compound	space group	method	B0 [GPa]
FeIr4Zn2Ge (iron iridium zinc germanide)	P4/mmm, No. 123	r²SCAN	249